[r2SCAN] BaSrPtI (P2_1/m): density of electronic states g(E) within roughly 0.2 eV on either side of the Fermi level = 0.379 states/eV per atom
[rev-vdW-DF2] Ta2HfW5 (P-4m2): density of electronic states g(E) within roughly 0.2 eV on either side of the Fermi level = 0.726 states/eV per atom
[r2SCAN] TiRu2 (Fd-3m), in the unit cell of TiCo2: density of electronic states g(E) within roughly 0.2 eV on either side of the Fermi level = 0.926 states/eV per atom
[rVV10] HfSTe (P-3m1): density of electronic states g(E) within roughly 0.2 eV on either side of the Fermi level = 0.313 states/eV per atom
[vdW-DF-C09] MgTaIr2 (Pmmm): density of electronic states g(E) within roughly 0.2 eV on either side of the Fermi level = 0.446 states/eV per atom, average electron speed at the Fermi level = 5.600 10⁵ m/s
[PBEsol] WC-type molybdenum mononitride (P-6m2), shear strain of +2.4% between the [11-20] and [0001] directions: density of electronic states g(E) within roughly 0.2 eV on either side of the Fermi level = 0.537 states/eV per atom, average electron speed at the Fermi level = 6.259 10⁵ m/s, strain energy per atom = 2.070 meV atom⁻¹, shear stress = 2.970 GPa
[HISS] Y2Mn2CSi2 (C2/m), at a pressure of 1.5 GPa: density of electronic states g(E) within roughly 0.2 eV on either side of the Fermi level = 0.239 states/eV per atom, spin polarisation of the electronic states near the Fermi level = 42.58 %, largest atomic spin magnetic moment = 3.710 μ_B
[PBEsol] BaPdAlGa (R3m): density of electronic states g(E) within roughly 0.2 eV on either side of the Fermi level = 0.769 states/eV per atom, average electron speed at the Fermi level = 3.736 10⁵ m/s, arithmetic mean of the Voigt and Reuss shear moduli = 23.34 GPa, Young's modulus E in the Hill approximation = 61.56 GPa, elastic stiffness c11 = 119.4 GPa, elastic stiffness c12 = 56.08 GPa